First-principles data

EAM (force field) run on elemental ruthenium, +1.5% equibiaxial strain in (10-10) finished: strain energy per atom = 5.175 meV atom⁻¹, half-trace of the in-plane stress tensor (compression negative) = 3.874 GPa